Computed values

Q: What does LDA give for the tetragonal As1 Hf4 Ir1(101) surface (space group P4/mcc, #124) (8.4 Å film)?
A: The electronic density of states near the Fermi level (within about 0.2 eV) is 0.919 states/eV per atom.

Q: What does GGA-PBEsol give for CaSb (space group P63/mmc) (remark: doubtful)?
A: The refractive index at 589 nm is 1.758 and the extinction coefficient at 589 nm is 0.881.

Task: estimate the r²SCAN result for a gallium-for-copper substitution (GaCu) in 2H-CuAlO2 (space group P6_3/mmc, #194) (1 in 8).
Answer: unit-cell parameter a 2.839 Å, unit-cell parameter c 11.48 Å, ⟨d⟩ from the doped site to its 2 NNs 2.041 Å and per-atom volume change ΔV/V_0 1.160 %

Task: estimate the GGA-PBEsol result for SrPtAs (space group I41md).
Answer: electronic density of states near the Fermi level (within about 0.4 eV) 0.411 states/eV per atom